Computed values

crystal	space group	case	method	remark	formation energy [eV]
In6PAs3Sb2	P-4m2	neutral P(i), 24-atom cell, from the pure elements	r2SCAN+D3(BJ)-ATM	-	2.28
Sn3Sc10Sb3	P-62m	neutral Sc(Sn), 32-atom cell, from the pure elements	r2SCAN-L	doubtful: it includes the strain energy of another functional's geometry	2.94
Zn3Au2PdZr3	P-62m	neutral V(Zr), 27-atom cell, from the pure elements	HSE06	doubtful: it includes the strain energy of another functional's geometry	2.49
ZnNbSc2	P4/mmm	neutral Sc(Zn), 32-atom cell, from the pure elements	PBEsol	-	1.80
β-technetium trichloride	-	neutral Cl(Tc), 32-atom cell, Cl-rich	rev-vdW-DF2	doubtful: it includes the strain energy of another functional's geometry	-1.28
Sc2Te3	P-1	neutral Sc vacancy (site 1 of 2), 30-atom cell, Te-rich	LDA	doubtful: it includes the strain energy of another functional's geometry	1.29
In2AgNb	P4/mmm	neutral V(Ag), 32-atom cell, from the pure elements	r²SCAN	-	0.69
AlMoSr4O8	Cmmm	neutral Al(i), 28-atom cell, from the pure elements	r²SCAN	-	1.41
Zn5Ag5Ca2	Pmmm	neutral Ca(Ag) (next to 5 Ag, 3 Ca and 4 Zn), 24-atom cell, from the pure elements	HSE06	doubtful: it includes the strain energy of another functional's geometry	1.20
NbSr2O4	I4/mmm	neutral V(Nb), 35-atom cell, from the pure elements	HSE06	doubtful: it includes the strain energy of another functional's geometry	-0.40
Cd3Mg3S5Se	Pm	neutral Cd(Mg) (site 2 of 3), 24-atom cell, from the pure elements	HSE06	doubtful: it includes the strain energy of another functional's geometry	1.55
SnAg2Sb	P2_1/m	neutral Sn(Ag) (site 2 of 2), 32-atom cell, from the pure elements	r2SCAN-L	doubtful: it includes the strain energy of another functional's geometry	0.38